First-principles data

* CrOSe (C2/m, #12): DFT-r2SCAN F_vib including zero-point energy at 50 K 52 meV per atom, F_vib including zero-point energy at 100 K 50 meV per atom, F_vib including zero-point energy at 200 K 39 meV per atom, F_vib including zero-point energy at 298 K 19 meV per atom, F_vib including zero-point energy at 600 K -81 meV per atom, F_vib including zero-point energy at 1000 K -270 meV per atom
* DyCo3B2 (P6/mmm): DFT-r2SCAN F_vib including zero-point energy at 50 K 57 meV per atom, F_vib including zero-point energy at 100 K 56 meV per atom, F_vib including zero-point energy at 200 K 45 meV per atom, F_vib including zero-point energy at 298 K 27 meV per atom, F_vib including zero-point energy at 600 K -68 meV per atom, F_vib including zero-point energy at 1000 K -250 meV per atom
* Ag6SiF12 (R-3, #148): DFT-r2SCAN F_vib including zero-point energy at 50 K 41 meV per atom, F_vib including zero-point energy at 100 K 35 meV per atom, F_vib including zero-point energy at 200 K 15 meV per atom, F_vib including zero-point energy at 298 K -16 meV per atom, F_vib including zero-point energy at 600 K -149 meV per atom, F_vib including zero-point energy at 1000 K -383 meV per atom
* Ca(N3)2 (Fddd, #70): DFT-r2SCAN F_vib including zero-point energy at 50 K 109 meV per atom, F_vib including zero-point energy at 100 K 107 meV per atom, F_vib including zero-point energy at 200 K 97 meV per atom, F_vib including zero-point energy at 298 K 81 meV per atom, F_vib including zero-point energy at 600 K -1 meV per atom, F_vib including zero-point energy at 1000 K -159 meV per atom
* thiospinel ZnCo2S4: DFT-r2SCAN F_vib including zero-point energy at 50 K 51 meV per atom, F_vib including zero-point energy at 100 K 50 meV per atom, F_vib including zero-point energy at 200 K 40 meV per atom, F_vib including zero-point energy at 298 K 22 meV per atom, F_vib including zero-point energy at 600 K -74 meV per atom, F_vib including zero-point energy at 1000 K -259 meV per atom
* Ba2FeNbO6 (barium iron niobium oxide) (P63/mmc, #194): r2SCAN+U F_vib including zero-point energy at 50 K 55 meV per atom, F_vib including zero-point energy at 100 K 53 meV per atom, F_vib including zero-point energy at 200 K 41 meV per atom, F_vib including zero-point energy at 298 K 21 meV per atom, F_vib including zero-point energy at 600 K -80 meV per atom, F_vib including zero-point energy at 1000 K -269 meV per atom
* La2N2S (C2/c): DFT-r2SCAN F_vib including zero-point energy at 50 K 52 meV per atom, F_vib including zero-point energy at 100 K 49 meV per atom, F_vib including zero-point energy at 200 K 35 meV per atom, F_vib including zero-point energy at 298 K 11 meV per atom, F_vib including zero-point energy at 600 K -100 meV per atom, F_vib including zero-point energy at 1000 K -303 meV per atom
* Cs2UO2Br4 (P21/c, #14): r2SCAN+rVV10 F_vib including zero-point energy at 50 K 27 meV per atom, F_vib including zero-point energy at 100 K 18 meV per atom, F_vib including zero-point energy at 200 K -13 meV per atom, F_vib including zero-point energy at 298 K -56 meV per atom, F_vib including zero-point energy at 600 K -227 meV per atom, F_vib including zero-point energy at 1000 K -514 meV per atom
* LaYZn2As2O2 (P4mm, #99): DFT-r2SCAN F_vib including zero-point energy at 50 K 38 meV per atom, F_vib including zero-point energy at 100 K 34 meV per atom, F_vib including zero-point energy at 200 K 17 meV per atom, F_vib including zero-point energy at 298 K -11 meV per atom, F_vib including zero-point energy at 600 K -137 meV per atom, F_vib including zero-point energy at 1000 K -362 meV per atom
* MgAl2Cl8 (magnesium aluminum chloride) (C2/c, #15): r2SCAN+rVV10 F_vib including zero-point energy at 50 K 40 meV per atom, F_vib including zero-point energy at 100 K 35 meV per atom, F_vib including zero-point energy at 200 K 16 meV per atom, F_vib including zero-point energy at 298 K -12 meV per atom, F_vib including zero-point energy at 600 K -141 meV per atom, F_vib including zero-point energy at 1000 K -369 meV per atom
* MnGa2O4 (I-4): r2SCAN+U F_vib including zero-point energy at 50 K 68 meV per atom, F_vib including zero-point energy at 100 K 66 meV per atom, F_vib including zero-point energy at 200 K 56 meV per atom, F_vib including zero-point energy at 298 K 39 meV per atom, F_vib including zero-point energy at 600 K -49 meV per atom, F_vib including zero-point energy at 1000 K -222 meV per atom
* InVF4 (indium vanadium fluoride) (C2/c, #15): r2SCAN+U F_vib including zero-point energy at 50 K 45 meV per atom, F_vib including zero-point energy at 100 K 41 meV per atom, F_vib including zero-point energy at 200 K 25 meV per atom, F_vib including zero-point energy at 298 K -1 meV per atom, F_vib including zero-point energy at 600 K -120 meV per atom, F_vib including zero-point energy at 1000 K -335 meV per atom
* D019 Mn3Ga (P63/mmc, #194): DFT-r2SCAN F_vib including zero-point energy at 50 K 31 meV per atom, F_vib including zero-point energy at 100 K 28 meV per atom, F_vib including zero-point energy at 200 K 10 meV per atom, F_vib including zero-point energy at 298 K -18 meV per atom, F_vib including zero-point energy at 600 K -149 meV per atom, F_vib including zero-point energy at 1000 K -381 meV per atom
* K2ZnSiSe4 (Fddd, #70): r2SCAN+rVV10 F_vib including zero-point energy at 50 K 27 meV per atom, F_vib including zero-point energy at 100 K 21 meV per atom, F_vib including zero-point energy at 200 K -5 meV per atom, F_vib including zero-point energy at 298 K -41 meV per atom, F_vib including zero-point energy at 600 K -195 meV per atom, F_vib including zero-point energy at 1000 K -459 meV per atom
* α-VTeO4: r2SCAN+U+rVV10 F_vib including zero-point energy at 50 K 72 meV per atom, F_vib including zero-point energy at 100 K 70 meV per atom, F_vib including zero-point energy at 200 K 61 meV per atom, F_vib including zero-point energy at 298 K 44 meV per atom, F_vib including zero-point energy at 600 K -42 meV per atom, F_vib including zero-point energy at 1000 K -210 meV per atom
* cubic Laves phase LaIr2: DFT-r2SCAN F_vib including zero-point energy at 50 K 19 meV per atom, F_vib including zero-point energy at 100 K 12 meV per atom, F_vib including zero-point energy at 200 K -16 meV per atom, F_vib including zero-point energy at 298 K -55 meV per atom, F_vib including zero-point energy at 600 K -221 meV per atom, F_vib including zero-point energy at 1000 K -501 meV per atom
* MnZr(BO3)2 (R-3, #148): r2SCAN+U F_vib including zero-point energy at 50 K 96 meV per atom, F_vib including zero-point energy at 100 K 95 meV per atom, F_vib including zero-point energy at 200 K 88 meV per atom, F_vib including zero-point energy at 298 K 75 meV per atom, F_vib including zero-point energy at 600 K 6 meV per atom, F_vib including zero-point energy at 1000 K -138 meV per atom
* Mg2HfO4 (magnesium hafnium oxide) (C2/m, #12): DFT-r2SCAN F_vib including zero-point energy at 50 K 71 meV per atom, F_vib including zero-point energy at 100 K 70 meV per atom, F_vib including zero-point energy at 200 K 62 meV per atom, F_vib including zero-point energy at 298 K 48 meV per atom, F_vib including zero-point energy at 600 K -31 meV per atom, F_vib including zero-point energy at 1000 K -190 meV per atom
* Na4Al3Si3O12I (P-43n, #218): DFT-r2SCAN F_vib including zero-point energy at 50 K 82 meV per atom, F_vib including zero-point energy at 100 K 80 meV per atom, F_vib including zero-point energy at 200 K 70 meV per atom, F_vib including zero-point energy at 298 K 53 meV per atom, F_vib including zero-point energy at 600 K -31 meV per atom, F_vib including zero-point energy at 1000 K -195 meV per atom
* fluorite-type PtSn2: DFT-r2SCAN F_vib including zero-point energy at 50 K 20 meV per atom, F_vib including zero-point energy at 100 K 13 meV per atom, F_vib including zero-point energy at 200 K -14 meV per atom, F_vib including zero-point energy at 298 K -53 meV per atom, F_vib including zero-point energy at 600 K -217 meV per atom, F_vib including zero-point energy at 1000 K -495 meV per atom
* SrNi2P4 (Fddd): DFT-r2SCAN F_vib including zero-point energy at 50 K 45 meV per atom, F_vib including zero-point energy at 100 K 43 meV per atom, F_vib including zero-point energy at 200 K 30 meV per atom, F_vib including zero-point energy at 298 K 7 meV per atom, F_vib including zero-point energy at 600 K -102 meV per atom, F_vib including zero-point energy at 1000 K -305 meV per atom
* CaV(BO3)2 (P-1, #2): r2SCAN+U F_vib including zero-point energy at 50 K 98 meV per atom, F_vib including zero-point energy at 100 K 97 meV per atom, F_vib including zero-point energy at 200 K 91 meV per atom, F_vib including zero-point energy at 298 K 80 meV per atom, F_vib including zero-point energy at 600 K 13 meV per atom, F_vib including zero-point energy at 1000 K -125 meV per atom
* MnPdO4 (manganese palladium oxide) (C2/m, #12): r2SCAN+U+rVV10 F_vib including zero-point energy at 50 K 80 meV per atom, F_vib including zero-point energy at 100 K 79 meV per atom, F_vib including zero-point energy at 200 K 73 meV per atom, F_vib including zero-point energy at 298 K 62 meV per atom, F_vib including zero-point energy at 600 K -7 meV per atom, F_vib including zero-point energy at 1000 K -151 meV per atom
* low-temperature tetragonal Pr2NiO4: r2SCAN+U F_vib including zero-point energy at 50 K 53 meV per atom, F_vib including zero-point energy at 100 K 51 meV per atom, F_vib including zero-point energy at 200 K 40 meV per atom, F_vib including zero-point energy at 298 K 19 meV per atom, F_vib including zero-point energy at 600 K -82 meV per atom, F_vib including zero-point energy at 1000 K -273 meV per atom